When Sn interface diffusion at the Mo(110) ∥ TiN(111) CSL interface (Ti termination) (commensurate 14:13 interface supercell, rotated 0.8°, TiN strained 0.2%/-2.7%) is calculated with r2SCAN (remark: this method missed its lab check; an idealized interface), the energy change on segregation from the lowest-energy site in bulk Mo (negative if energetically favourable) is -0.75 eV.